Calculated properties

| crystal | symmetry | system | theory | calculated energy gap [eV] |
|---|---|---|---|---|
| Sn2CaS3 | P-3m1 | - | WC | 0.40 |
| WTaSi2As2 | P4mm | - | HISS | 0.00 |
| Ge2N2O | Cmc2_1 | +1% [010] uniaxial strain | revPBE0 | 5.24 |
| CuBaPF | P4/nmm | - | HISS | 0.00 |
| WMoAgCs3O8 | P3m1 | cell parameters taken from Cs3NaMoWO8 | HSE06 | 5.51 |
| SrCaAg4 | Cm | - | LDA | 0.00 |
| Pd3ZrB | Pm-3m | - | HSE06 | 0.00 |
| MoN2 | P6_3/mmc | - | AM05 | 1.07 |
| CdGe2O5 | C2/c | - | PBEsol | 1.69 |
| InYSe2 | R3m | - | LDA | 0.51 |
| BaInGa3 | I-4m2 | +3% biaxial strain in the (001) plane | HSE06 | 0.00 |
| Al3Ga5TeSe7 | P3m1 | - | vdW-DF-cx | 0.55 |
| Cd3Mg2S5 | R-3m | cell parameters taken from Mg2Pb3S5 | r²SCAN | 1.12 |
| WHfSe2Te2 | P3m1 | cell parameters taken from VWSe2Te2 | rVV10 | 0.00 |
| Sr2Ca4TeSe5 | C2 | - | PBEsol | 1.76 |
| In4IrPdLa2 | Amm2 | - | r²SCAN | 0.00 |